{"compound": "(2-1-13)-oriented Bi1 Mg2 Mn1 O6 surface", "space_group": "#146", "system": "terminated by Mg over O, from the bulk band edges", "method": "r²SCAN", "electron affinity [eV]": 5.65}
{"compound": "(010)-oriented K2HgCl4·H2O surface", "space_group": "#55", "system": "terminated by KCl2 over K, from the bulk band edges", "method": "HSE", "electron affinity [eV]": 2.72}
{"compound": "(010)-oriented Mo1 O4 Y1 surface", "space_group": "#15", "system": "terminated by 2 O over Y, from the bulk band edges", "method": "r2SCAN+U", "electron affinity [eV]": 4.73}
{"compound": "(110)-oriented Mg1 Se2 Zn1 surface", "space_group": "#122", "system": "terminated by Mg1 Se2 Zn1 over Mg1 Se2 Zn1, from the bulk band edges", "method": "HSE", "electron affinity [eV]": 3.52}